{"formula": "Fe2Pt3Pd2", "sg": "C2/m", "case": "spins up-up-down", "xc": "DFT (PBEsol)", "net magnetic moment [μB/atom]": 0.3}
{"formula": "tetragonal BrCe2ClSe2", "sg": "No. 115", "case": "uniaxially strained by +2% along [001], zero transverse strain", "xc": "DFT (PBEsol)", "net magnetic moment [μB/atom]": 0.3}
{"formula": "Hf3Pt2FeAl3", "sg": "P-62m", "xc": "DFT-LDA", "net magnetic moment [μB/atom]": 0.1}
{"formula": "tetragonal FeRh5", "sg": "No. 123", "xc": "DFT (PBEsol)", "remark": "not the ground state", "net magnetic moment [μB/atom]": 0.4}
{"formula": "monoclinic Au4V", "sg": "No. 12", "case": "biaxial ε_∥ = +3%, (100) plane", "xc": "r2SCAN-L", "net magnetic moment [μB/atom]": 0.0, "expt.": "unstrained Au4V (Ni4Mo type, I4/m): saturation moment per atom = 0.184 μB"}
{"formula": "orthorhombic Cs2Li2O4Rh", "sg": "No. 71", "case": "biaxial ε_∥ = +3%, (001) plane", "xc": "HSE06 hybrid DFT", "net magnetic moment [μB/atom]": 0.1}
{"formula": "triclinic C12H14MnN4O14", "sg": "No. 2", "case": "at 0.5 GPa", "xc": "HSE06 hybrid DFT", "net magnetic moment [μB/atom]": 0.1}
{"formula": "hexagonal Fe3InSn2", "sg": "No. 191", "case": "at 12 GPa", "xc": "DFT (PBEsol)", "net magnetic moment [μB/atom]": 0.0}
{"formula": "monoclinic CoMo2Ru4W", "sg": "No. 12", "case": "at the lattice parameters of Nb2WRu4Co", "xc": "r2SCAN meta-GGA", "net magnetic moment [μB/atom]": 0.1}
{"formula": "tetragonal Co3Fe3Ni", "sg": "No. 107", "case": "+2.4% biaxial strain parallel to (110), zero out-of-plane strain", "xc": "HSE06 hybrid DFT", "net magnetic moment [μB/atom]": 2.2}
{"formula": "CsFeO6I", "sg": "P312", "case": "at 5 GPa", "xc": "SCAN", "net magnetic moment [μB/atom]": 0.2}
{"formula": "tetragonal CrGa2NiRh4", "sg": "No. 123", "xc": "r2SCAN meta-GGA", "net magnetic moment [μB/atom]": 0.6}
{"formula": "hexagonal AgAu3Ni8", "sg": "No. 187", "xc": "optPBE-vdW", "net magnetic moment [μB/atom]": 0.3}
{"formula": "CaLaGdCu6", "sg": "P-6m2", "xc": "r2SCAN meta-GGA", "net magnetic moment [μB/atom]": 0.9}
{"formula": "orthorhombic Co3Fe3Pt2", "sg": "No. 69", "case": "biaxial ε_∥ = -0.75%, (010) plane", "xc": "r2SCAN meta-GGA", "remark": "doubtful: it relaxed to a cell whose proportions differ from the given one's by over 8%", "net magnetic moment [μB/atom]": 2.0}
{"formula": "rhombohedral Ga2MnO6Sr2", "sg": "No. 166", "case": "at 5 GPa", "xc": "DFT-LDA", "net magnetic moment [μB/atom]": 0.3}
{"formula": "trigonal IrLaO6Sb", "sg": "No. 163", "xc": "BLYP", "net magnetic moment [μB/atom]": 0.1}
{"formula": "monoclinic Ag2AsMn2S6", "sg": "No. 12", "case": "AFM, alternating (001) planes", "xc": "HSE06 hybrid DFT", "net magnetic moment [μB/atom]": 0.0}
{"formula": "orthorhombic CuO6V2", "sg": "No. 38", "xc": "PBEsol+SOC", "net magnetic moment [μB/atom]": 0.1}
{"formula": "hexagonal CePt2Zn3", "sg": "No. 191", "xc": "DFT-LDA", "net magnetic moment [μB/atom]": 0.1}
{"formula": "tetragonal LuMn2Sn2", "sg": "No. 139", "xc": "DFT (PBEsol)", "remark": "not the ground state", "net magnetic moment [μB/atom]": 0.9}
{"formula": "tetragonal CuFeO3SeSr2", "sg": "No. 129", "xc": "DFT-LDA", "net magnetic moment [μB/atom]": 0.5}
{"formula": "CrPS4", "case": "isolated sheet", "xc": "r2SCAN meta-GGA", "net magnetic moment [μB/atom]": 0.5}
{"formula": "trigonal GeIr3Mn2", "sg": "No. 164", "case": "at 6 GPa", "xc": "DFT-LDA", "net magnetic moment [μB/atom]": 1.5}